Compound, Functional, Remark, Vacuum work function of the electrode cleaved from the insulator [eV], Unrelaxed Wad [J/m2]
"crystalline HfN in contact with a-HfO2, interfacial oxygen 2 nm⁻²", r2SCAN, a learned potential made the glass, 4.877, 4.541
crystalline NbAlN2 on amorphous ZrO2 with 2 O/nm² between them, r2SCAN, a learned potential made the glass, 4.461, 3.859